DFT results

Va(O)^{0} in Bi2O2(TeO3) in Aem2 (Wyckoff position 8d at (0.3, 0.16, 0.77), in the O-rich limit) was studied in r2SCAN+rVV10, where its ΔEf without atomic relaxation equals 3.07 eV and its change in total magnetic moment equals 0.0 μ_B. A neutral Sr vacancy in SrPd2P4 in Fddd (Sr-rich) was studied in r²SCAN, where its ΔEf without atomic relaxation equals 3.92 eV and its change in total magnetic moment equals 0.0 μ_B.